Q: What does r2SCAN+rVV10//rev-vdW-DF2 give for the reaction Ir(EtCp)(chd)(g) + 3/4 O2(g) → Ir(s) + cyclo[C(CHCH3)CHCHCHCH](g) + C6H6(g) + 3/2 H2O(g) (chd: 1,3-cyclohexadiene) (remark: this method missed its lab check, putting depositions too far uphill)?
A: The reaction energy without zero-point or thermal corrections is -3.01 eV, the free energy change of the reaction at 200 °C, 1 bar of each gas is -4.51 eV, the free energy change of the reaction at 300 °C, 1 bar of each gas is -4.81 eV and the free energy change of the reaction at 400 °C, 1 bar of each gas is -5.10 eV.

Q: What does RPBE on rescaled r2SCAN geometries give for the point defect Clᵢ in Nb₄N₃ (niobium nitride) (I4/mmm) (ground-state configuration, Cl adjacent to 6 Nb and 12 N, for HCl reacting to give dissolved Cl and free H₂) (remark: not checked against measurements)?
A: The solution energy E_sol excluding zero-point energy is 4.00 eV and the energy of dissolution (r2SCAN ZPVE included) is 4.00 eV.

Q: What does DFT (r2SCAN) give for an unsupported nanowire of diameter 0.46 nm with its axis along [21̄1̄0], made of Ni₂Al₃ intermetallic (P3̄m1) (longitudinal transport at 300 K, one 5-atom Al₃Ni₂ unit per period) (remark: not checked against measurements)?
A: The conductance in the ballistic limit (Fermi energy shifted by -0.2 eV) is 2.97 G₀, the conductance in the ballistic limit (Fermi energy shifted by -0.1 eV) is 2.99 G₀, the conductance in the ballistic limit (Fermi energy shifted by +0.1 eV) is 3.00 G₀ and the conductance in the ballistic limit (Fermi energy shifted by +0.2 eV) is 3.18 G₀.

Task: estimate the DFT (PBEsol) result for a Pbcn-phase HfO₂ supercell with 12.5 Y and 6.25 Ti substituents per 100 cation sites and 3.12 charge-compensating vacancies per 100 O sites (zero external stress, random alloy modelled by one Hf₂₆Y₄Ti₂O₆₂ SQS) (remark: not checked against measurements).
Answer: shortest lattice parameter of the pseudocubic cell 4.998 Å, bpc (apc ≤ bpc ≤ cpc) 5.209 Å and long-axis lattice parameter of the pseudocubic cell 5.662 Å

Q: What does r2SCAN ΔSCF on r2SCAN+rVV10 geometries give for a Ta atom (in C8H24N4Ta; bonded to 4 N, and to 2 O of the surface) of the adsorbed product of the step Ta(NMe2)5 → Ta(NMe2)4* + NMe2* on pristine monoclinic HfO₂(1̄11) (adsorbed at a surface density of 0.76 × 10¹⁴ per cm²) (remark: its lab check passed, but had no case like this; its calibration, in a metal, may not carry over; the product may have lower forms; less sure, as electrons probably drifted into a level that the hole pulls down; less sure for a transition metal in a compound)?
A: The BE(Ta 4f7/2) relative to E_vac of the surface prior to adsorption (single-line experimental calibration) is 30.78 eV.

Q: What does r2SCAN ΔSCF on r2SCAN+rVV10 geometries give for an N atom (in C4H13HfN2O; bonded to 2 C and Hf; accepting an H bond from O; one of 2 alike) of the adsorbed product of the step O-Hf(NMe2)3* + H2O → O-Hf(NMe2)2(OH)* + HNMe2 (earlier: Hf(NMe2)4 binds at O-H and loses NMe2 as HNMe2) on hydroxylated hexagonal La2O3(0001), with 10.0 OH per nm² (coverage 0.83 per nm²) (remark: not checked against measurements; one of several forms of this termination; the surface is metastable, as it has a lower form; the product may have lower forms; a little less sure, as it converged slowly)?
A: The shift of the nitrogen 1s binding energy from that of nitrogen bonded to 2 C and one Hf in tetrakis(dimethylamino)hafnium vapour is -2.04 eV and the screening component of ΔEB(N 1s) vs. N bound to 2 C and Hf in TDMAH vapor is -0.83 eV.

Task: estimate the PW6B95-D3(BJ)//ωB97X-D3(BJ) result for the gas-phase ligand exchange Rh(C2H4)2(acac) + Si2H6 → RhH(C2H4)2 + CH3C(O)CHC(CH3)OSiH2SiH3 (acac: acetylacetonate) (remark: not checked against measurements).
Answer: heat of reaction ΔH at 298 K 96.0 kJ/mol

Q: What does optB88-vdW//rev-vdW-DF2 give for the reaction Pt(acac)2(g) + 6 NH3(g) → Pt(s) + 6 HCN(g) + 4 CO(g) + 13 H2(g) (acac: acetylacetonate) (remark: this method missed its lab check, putting depositions too far uphill)?
A: The reaction energy without zero-point or thermal corrections is 17.20 eV, the free energy change of the reaction at 200 °C, 1 bar of each gas is 3.46 eV, the free energy change of the reaction at 300 °C, 1 bar of each gas is 1.26 eV and the free energy change of the reaction at 400 °C, 1 bar of each gas is -0.95 eV.

Task: estimate the DFT (r2SCAN) result for an As vacancy plus F close to the interface between Al₂O₃ and the cation-terminated (001) face of In₀.₅Ga₀.₅As (2.0 Å into the In₀.₅Ga₀.₅As from interface 1, its upper cation-terminated (001) face against Al₂O₃) (remark: one site in one model; shallow levels aren't counted).
Answer: stable charge state across the In₀.₅Ga₀.₅As band gap 0.00 e

Task: estimate the ωB97X-D3(BJ) result for gaseous ZrH(iPr)3 (name: hydridotriisopropylzirconium).
Answer: energy of zero-point vibrations 7.711 eV

Task: estimate the RPBE//rev-vdW-DF2 result for the step CH₃OH* → CH₃O* + H* on TMM-precovered Ru(101̄5) (2.2 TMM/nm²) (1.35 nm² cell, tmm: trimethylenemethane) (remark: not checked against measurements; the layer rearranges into a lower form than its reference; the layer has a lower arrangement that the search missed; the search may have missed a lower arrangement of the layer).
Answer: reaction energy relative to isolated adsorbed species, without coadsorbate interactions -0.78 eV

Q: What does DFT (PBEsol) give for the band of the O-H stretch of weakly hydrogen-bonded OH bonded to Si (one mode per cell) at the reacting site after the step O-HfCl3* + MeNH2 → O-HfCl2(NHMe)* + HCl (earlier: HfCl4 binds at O-H and loses Cl as HCl) on SiO₂(101) (α-cristobalite, 4.9 single silanols/nm²) (cell area 1.6 nm²) (remark: another conformer than in r2SCAN+rVV10; the product may have lower forms)?
A: The mean bond distance of the stretching bonds is 0.972 Å.

Q: What does optB86b-vdW on r2SCAN geometries give for Cd diffusion via vacancies in TiAl₃ intermetallic (I4/mmm) (substituting for Al, as a complex with a vacant Al site) (remark: not checked against measurements; the host rearranges differently round the pair and the lone vacancy; in the lowest pair an atom of Ti has filled the Al vacancy and left its own site empty)?
A: The Eb(solute–vacancy), with Eb > 0 for attraction is 0.26 eV.

Task: estimate the r2SCAN+rVV10 result for ZrO₂:(Al,Cl) in the polar Pca2₁ phase, 6.25% cation-site Al and 3.12% anion-site Cl (stress-free, one Zr₃₀Al₂O₆₂Cl₂ SQS, homogeneous ferroelectric reversal, oxygen shifting across the cation planes via the Pbcm phase).
Answer: average anion displacement relative to the cations 0.811 Å and average dynamical charge per anion along the switching path -1.95 e

Task: estimate the ωB97M(2) with measured sublimation enthalpies and rev-vdW-DF2's formation energy of the solid result for the reaction 5 Ti(N(CH3)2)2Cl2(g) + 13 SiH3CH3(g) → Ti5Si3(s) + 10 CH3NCH2(g) + 10 SiH3Cl(g) + 3 H2(g) + 13 CH4(g) (remark: the same calculation in ωB97M-V missed its lab check).
Answer: ΔrH(298 K) 10.72 eV

Task: estimate the DFT (r2SCAN) result for Al segregant at the Σ11 (113)[11̄0] STGB in fcc Au (areal solute density 1/0.71 nm⁻²) (remark: only its sign was checked against measurements; a lower, rearranged form isn't counted).
Answer: change in Griffith work of interfacial separation per solute atom (Rice-Wang, negative if embrittling), solute kept at the site where cleavage finds it 0.67 eV and change in work of separation per unit area (solute left in its as-cleaved position) 0.15 J m⁻²

Q: What does rev-vdW-DF2//r2SCAN+rVV10 give for the ligand transfer F* + BCl3 → Cl* + BFCl2, which hands Cl to a top Sc atom (originally bonded to 5 F; already with 1 Cl in place of as many F) on fivefold site on the (100) surface of ScF₃ (1.62 nm² surface cell) (remark: not checked against measurements; other bonds change too; the product has a lower form)?
A: The energy of the separated products relative to the separated reactants is 0.17 eV and the energy of the desorbed gaseous product relative to its adsorbed state is 0.46 eV.

Task: estimate the hybrid DFT (HSE06) result for the (Y_Al + Si_Al) complex in alpha-Al₂O₃ (charge 0, spin 1/2, about C3 symmetry, nucleus: Y with 6 O at 2.14 to 2.17 Å, part of the defect, 2.78 Å from the atom with the most spin) (remark: this charge is never the stable one; the isotropic part lacks core polarization).
Answer: yttrium-89 principal hyperfine coupling closest to zero -1.46 MHz, ⁸⁹Y principal hyperfine coupling constant (intermediate in magnitude) -1.46 MHz and largest-magnitude principal value of the ⁸⁹Y hyperfine tensor -5.45 MHz

Q: What does optB88-vdW on rev-vdW-DF2 geometries give for an ordered monolayer of the amine C4H11N (R-NH2 → RNH2*, R = butyl) on clean TiC(100) (5.36 × 10¹⁴ molecules/cm², 1 per cell) (remark: this kind of calculation missed its lab check; such changes were mostly too negative; noisy by about 0.05 eV)?
A: The work function change upon coating is -2.56 eV.

Q: What does transition-state theory with Eckart tunneling on PW6B95-D3(BJ)//ωB97X-D3(BJ) give for the gas-phase reaction MoH2Cp2 + SiCl(OSiH3)3 → MoHCp2Cl + SiH(OSiH3)3 (second reactant: a molecular model of a chloride; surface modeled: silica) (remark: not checked against measurements; another path may be far faster)?
A: The log10 of the high-pressure-limit rate constant (cm³ molecule⁻¹ s⁻¹) at 100 °C is -34.7, the log10 of the high-pressure-limit rate constant (cm³ molecule⁻¹ s⁻¹) at 200 °C is -30.9, the log10 of the high-pressure-limit rate constant (cm³ molecule⁻¹ s⁻¹) at 300 °C is -28.3 and the log10 of the high-pressure-limit rate constant (cm³ molecule⁻¹ s⁻¹) at 400 °C is -26.5.

Q: What does r2SCAN+rVV10 give for wurtzite ZnO(0001) sandwiched between short-circuited N-terminated WN(0001) electrodes (8 cation layers thick, NiAs-type WN strained to match the film, abrupt interfaces, single domain) (remark: the same calculation in HSE06 missed its lab check; an electrode reconstructed; a band edge is near the Fermi level in r2SCAN+rVV10, so carriers may spill into the film)?
A: The electron Schottky barrier height with polarization pointing away from the interface is 0.09 eV, the electron barrier height for polarization directed toward the interface is 0.43 eV, the hole Schottky barrier height with polarization pointing away from the interface is 1.09 eV and the hole Schottky barrier height with polarization pointing toward the interface is 0.75 eV.

Q: What does harmonic transition-state theory on RPBE//rev-vdW-DF2 give for the reaction MoO2Br2* → MoOBr2* + O* on Si-terminated Mo3Si(110) precovered with 14.8 H per nm² (1.35 nm² cell) (remark: the layer rearranges into a higher form than its reference, and a lower one may exist; the barrier may be too high, as the path starts above the reactants' lowest state; may be too fast, as any rise to the separated fragments isn't counted)?
A: The log10 of the forward rate constant in s⁻¹ at 200 °C is 1.9, the log10 of the forward rate constant in s⁻¹ at 300 °C is 3.9 and the log10 of the forward rate constant in s⁻¹ at 400 °C is 5.3.

Task: estimate the DFT (r2SCAN) result for a Ga atom (with a share of the trapped electrons; neighbours O at 1.89, 1.92 and 1.93 Å; nearest metal Zn at 2.37 Å; 3.08 Å from the defect) at an O vacancy holding one H (charge -1; as H on metal; the missing O was bonded to 2 Ga and 2 Zn; nearest metals Zn at 1.8 Å, Zn at 2.2 Å, Ga at 2.7 Å, Ga at 3.1 Å and Ga at 3.4 Å) in amorphous InGaZnO_x (In/Ga/Zn molar ratio 1/3/6) (remark: a learned potential made the glass; it may ionize in a larger cell; metals trap two of the electrons, and in HSE06 such forms are almost never as stable as charge +1).
Answer: s-electron gain inside the atomic sphere vs. the same atom with no defect 0.14

Task: estimate the hybrid DFT (HSE06) result for the (O_P + Cd_Ga) complex in GaP (gallium phosphide) (charge -1, spin 1/2, about C3v symmetry, nucleus: Cd with 1 O at 2.43 Å and 3 P at 2.52 Å, part of the defect, 3.49 Å from the atom with the most spin) (remark: this charge is never the stable one; probably depends on the cell's size; rough, as it's sensitive to the k-mesh; the isotropic part lacks core polarization).
Answer: smallest-magnitude principal value of the ¹¹¹Cd hyperfine tensor -224 MHz, principal component of the ¹¹¹Cd A tensor intermediate in absolute value -224 MHz and largest-magnitude eigenvalue of the ¹¹¹Cd hyperfine tensor A -270 MHz